## Mg3HfTi2Ir3Al3 (space group Imm2)
mBEEF results
excess enthalpy over a mechanical mixture of F-43m MgTiIrAl and F-43m MgHfIrAl: 1.835 meV per atom